We ran HSE06 on the point defect Va$_{\mathrm{Zn}}$ in indium gallium zinc oxide (InGaZnO$_4$) in P2/m (Ga and Zn ordered in rows, charge +1, spin 1/2, about C1 symmetry, nucleus: Zn with 5 O at 1.95 to 2.21 Å, 2.87 Å from the atom with the most spin) (remark: the state is in doubt) and found that its zinc-67 nuclear quadrupole coupling constant (NQCC) is 30.3 MHz, its EFG asymmetry parameter η is 0.25, its spin-up minus spin-down electron count in the atom's Voronoi cell is 0.011 electrons, its p contribution to the site's PAW-sphere spin magnetisation is 0.003 electrons and its d-projected spin magnetization within the atom's PAW sphere is 0.007 electrons.

We ran HSE06 on the (N$_{\mathrm{O}}$–Va$_{\mathrm{O}}$) defect complex in zincite (zinc monoxide) (charge 0, spin 1/2, about Cs symmetry, nucleus: Zn with 1 N at 1.87 Å and 2 O at 1.96 Å, 3.39 Å from the atom with the most spin) (remark: this charge is never the stable one) and found that its zinc-67 nuclear quadrupole coupling constant (NQCC) is 54.1 MHz, its EFG asymmetry parameter η is 0.52, its spin-up minus spin-down electron count in the atom's Voronoi cell is 0.078 electrons, its spin-up minus spin-down s occupation in the atom's PAW sphere is -0.004 electrons, its p contribution to the site's PAW-sphere spin magnetisation is 0.012 electrons and its d-projected spin magnetization within the atom's PAW sphere is 0.012 electrons.

We ran PBEsol on HSE06 geometries on the (Ge$_{\mathrm{Si}}$–Zn$_{\mathrm{Si}}$) defect complex in elemental silicon-I (charge -1, spin 1/2, about Cs symmetry, nucleus: Zn with 3 Si at 2.35 Å and 1 Ge at 2.55 Å, part of the defect, 2.55 Å from the atom with the most spin) (remark: sensitive to the k-mesh) and found that its zinc-67 nuclear quadrupole coupling constant (NQCC) is 32.1 MHz and its spin-up minus spin-down electron count in the atom's Voronoi cell is 0.093 electrons.